Task: estimate the r²SCAN + transition-state theory result for interstitial H in amorphous In-Ga oxide (In:Ga = 1:1) (180-atom sample no. 8) (remark: a learned potential made the glass; the activation energy is too high, to judge by measurements).
Answer: log D (base 10, D in cm²/s) for the +1 charge state at 100 °C -20.5, log D (base 10, D in cm²/s) for the +1 charge state at 200 °C -16.3, log D (base 10, D in cm²/s) for the +1 charge state at 300 °C -13.6 and log D (base 10, D in cm²/s) for the +1 charge state at 400 °C -11.7

Q: What does DD-PBE0 + transition-state theory with r²SCAN prefactors give for low-density a-InGaZnO4 (4.75 g/cm³) with interstitial H (168-atom cell, configuration 1) (remark: a learned potential made the glass; the activation energy is too high, to judge by measurements)?
A: The log₁₀ D_eff (cm² s⁻¹) at 100 °C, accounting for trapping in charge state -1, with the Fermi level at the conduction-band minimum is -25.0, the log₁₀ D_eff (cm² s⁻¹) at 200 °C, accounting for trapping in charge state -1, with the Fermi level at the conduction-band minimum is -19.8, the log₁₀ D_eff (cm² s⁻¹) at 300 °C, accounting for trapping in charge state -1, with the Fermi level at the conduction-band minimum is -16.3 and the log₁₀ D_eff (cm² s⁻¹) at 400 °C, accounting for trapping in charge state -1, with the Fermi level at the conduction-band minimum is -13.9.

Task: estimate the HSE06 (relaxed in HSE06) + transition-state theory with r²SCAN prefactors result for V_O defect in amorphous Ga-Zn oxide, Ga/Zn = 1/5 (150-atom cell, configuration 5) (remark: a learned potential made the glass; not checked against measurements).
Answer: log₁₀ D_eff (cm² s⁻¹) at 100 °C, accounting for trapping in charge state 0, with the Fermi level at the conduction-band minimum -24.3, log₁₀ D_eff (cm² s⁻¹) at 200 °C, accounting for trapping in charge state 0, with the Fermi level at the conduction-band minimum -19.3, log₁₀ D_eff (cm² s⁻¹) at 300 °C, accounting for trapping in charge state 0, with the Fermi level at the conduction-band minimum -16.0 and log₁₀ D_eff (cm² s⁻¹) at 400 °C, accounting for trapping in charge state 0, with the Fermi level at the conduction-band minimum -13.7

Q: What does HSE06 + transition-state theory with r²SCAN prefactors give for an O vacancy in amorphous In-Ga-Zn oxide (In:Ga:Zn = 2:3:1) (174-atom sample no. 4) (remark: a learned potential made the glass; not checked against measurements; corrected for the glass's own relaxation)?
A: The log D (base 10, D in cm²/s) for the +2 charge state at 100 °C is -17.1, the log D (base 10, D in cm²/s) for the +2 charge state at 200 °C is -13.7, the log D (base 10, D in cm²/s) for the +2 charge state at 300 °C is -11.4 and the log D (base 10, D in cm²/s) for the +2 charge state at 400 °C is -9.8.